First-principles data

We ran r2SCAN+rVV10 on a 4-layer stack of GaS in AbbA BccB AbbA BccB stacking (sites lettered from the bottom, anions in capitals) (remark: not checked against measurements) and found that its Eb per interface is 15.55 meV/Å^2, its potential step (top vacuum minus bottom vacuum) is -10.1 mV and its out-of-plane 2D polarization (positive upward) is -0.089 pC/m.